UPdGe [Pnma] / r2SCAN / electrons per atom (filled shells, Ge 4s): 1.3 / band centre from the Fermi level (filled shells, Ge 4s): -8.72 eV / electrons per atom (filled shells, Ge 4p): 2.8 / band centre from the Fermi level (filled shells, Ge 4p): -2.67 eV